DFT results

[TASK] AlB3N2P2 (space group Cm), isolated sheet, 2-layer-thick film (remark: doubtful): electron affinity = 3.28 eV
[r2SCAN+D3(BJ)] Sr2SnI6 (space group R-3m), neutral Sn(i), 36-atom supercell, referenced to the pure elements: ΔEf = 3.06 eV
[OFR2] Ga5AlN6 (space group Pmm2), neutral V(Al), 48-site supercell: net μ_spin per cell = 3 μB, highest spin magnetic moment among all atomic sites = 0.482 μB
[DFT (LDA)] Cd7ZnO8 (space group P4/mmm), Sb(Cd) (site 3 of 4), 1/14 substitution: D(E) averaged from about 0.4 eV below to about 0.4 eV above EF = 0.059 states/eV per atom
[DFT-HSE06] chalcopyrite ZnGeAs2 (space group I-42d), W substituting for Zn, 1 in 8: calculated largest energy gap near the Fermi level = 0.452 eV, calculated HOMO-LUMO gap = 0.452 eV; vs observed: undoped ZnGeAs2 (I-42d): band gap 1.15 eV
[PET-OMat-S (machine-learned potential)] CoAl (space group P213): ΔEf = -0.42 eV per atom; vs observed: CoAl (CsCl type, Pm-3m): formation enthalpy -26.4 kcal/mol
[DFT-r2SCAN] TaTiSi (space group P4/mbm): stiffness matrix element C33 = 349.3 GPa, stiffness matrix element C44 = 158.7 GPa, νH = 0.213, polycrystalline longitudinal elastic wave velocity vl = 6.353 km s⁻¹, transverse sound velocity vt of the polycrystalline aggregate = 3.835 km s⁻¹, θD^el = 504.5 K
[PET-OMat-S (machine-learned potential)] V3Mo5N8 (space group P-3m1), neutral Va(Mo) (site 3 of 3), 32-atom supercell, referenced to the pure elements: ΔEf = 1.84 eV
[DFT-r2SCAN] BaSr4Ca8(001) slab (space group C2/m), 16.4 Å slab: vacuum work function = 2.52 eV
[PET-OMat-S (machine-learned potential)] Rb2NaAlH6 (space group Fm-3m), neutral H interstitial, 40-atom cell, from the pure elements: ΔEf = 1.55 eV
[r2SCAN+SOC] CaMgYZn(110) slab (space group P4mm), 5.0 Å slab: D(E) averaged from about 0.2 eV below to about 0.2 eV above EF = 0.630 states/eV per atom
[LAK] InAl4BP6 (space group Cm) (remark: doubtful: it includes the strain energy of another functional's geometry): ΔEf = -0.48 eV per atom
[DFT-HSE06] Si2CGe (space group Pmc21), neutral C vacancy (site 2 of 2), 32-atom cell: D(E) averaged from about 0.4 eV below to about 0.4 eV above EF = 0.127 states/eV per atom
[MACE-MPA-0 (machine-learned potential)] Cs2MnBr6 (space group Fm-3m): average volume per atom = 37.7 Å3/atom
[PET-OMat-S (machine-learned potential)] Mn2Co4Ga2C (space group I4/mmm): average volume per atom = 11.2 Å3/atom
[DFT-r2SCAN] ZnP2(100) slab (space group Pna21), 4.6 Å slab: IP = 5.21 eV
[DFT-r2SCAN] La2FeAlO6 (space group I4/m), Ru substituting for Fe, 1 in 4 (remark: not the ground state): a-axis lattice constant = 5.452 Å, unit-cell edge length c = 7.782 Å, average of the 6 shortest interatomic distances from the doping site = 2.029 Å, volume change per atom = 0.449 %
[DFT-r2SCAN] K5CuBi2 (space group R-3m) (remark: doubtful): reciprocal of the direction-averaged inverse hole effective mass = 0.920 m₀
[PET-OMat-S+D3(BJ) (machine-learned potential)] YHBrI (space group P63mc), isolated sheet, 1L: ΔEf = -1.59 eV per atom
[DFT-HSE06] HfSe3 (space group P21/m): calculated largest energy gap near the Fermi level = 0.975 eV, calculated HOMO-LUMO gap = 0.975 eV; vs observed: optical gap 1.02 eV (ZrSe3 type, diffuse reflectance spectroscopy)
[DFT-r2SCAN] Pt2Co3NiCu6 (space group Cm): mean interatomic distance between nickel and its 12 nearest neighbouring atoms = 2.569 Å, mean interatomic distance between cobalt and its 12 nearest neighbouring atoms = 2.567 Å
[DFT (LDA)] Cd5STe4(010) slab (space group Cm), 9.0 Å slab: electron affinity = 4.25 eV
[GAM] CoPd(0001) slab (space group R-3m), 8.4 Å slab: D(E) averaged from about 0.2 eV below to about 0.2 eV above EF = 1.067 states/eV per atom, degree of spin polarisation around EF = -63.53 %, highest spin magnetic moment among all atomic sites = 1.965 μB
[PBEsol+D3(BJ)] InGaAl2P2Sb2(010) slab (space group Cm), 6.2 Å slab: electron affinity = 4.32 eV
[DFT-HSE06] BaPd8P2(001) slab (space group C2/m), 15.0 Å slab: calculated band-gap energy = 0.00 eV
[DFT-r2SCAN] Pt2Ni12Si7 (space group P-6), Co(Ni) (site 4 of 4), Co doping level: 8.33%: a-axis lattice constant = 9.926 Å, unit-cell edge length c = 2.764 Å, average of the 13 shortest interatomic distances from the doping site = 2.549 Å, volume change per atom = -0.131 %
[DFT-HSE06] WIr2Ga, slab cut parallel to the (110) plane, thickness of about 10 Å, with substitution of the outermost Ga by Sn: D(E) averaged from about 0.2 eV below to about 0.2 eV above EF = 0.448 states/eV per atom
[HSE12s] ScMo5 (space group Cmmm): D(E) averaged from about 0.4 eV below to about 0.4 eV above EF = 0.510 states/eV per atom
[DFT-r2SCAN] WCrB (space group Immm): a-axis lattice constant = 3.053 Å, b = 4.644 Å, unit-cell edge length c = 9.132 Å
[PET-OMAD-S (machine-learned potential)] SnGe4Se4Te (space group Cm), neutral V(Ge) (site 3 of 4), 30-atom supercell, referenced to the pure elements: ΔEf = 0.20 eV
[DFT-r2SCAN] HfIr2Zn (space group Fm-3m), neutral V(Ir), 32-site supercell: mean outward NN displacement Δr around the defect = -0.075 Å, largest host-atom relaxation distance = 0.107 Å
[DFT-r2SCAN] LaCuNiGe2 (space group I-4m2): D(E) averaged from about 0.2 eV below to about 0.2 eV above EF = 0.431 states/eV per atom